crystal & symmetry & system & theory & defect's acceptor level by DD-RSH-CAM, above the valence-band top [eV] \\
\hline
orthorhombic K2ZrO3 & Cmcm, no. 63 & vacancy on the O sublattice & DD-RSH-CAM & 7.07 \\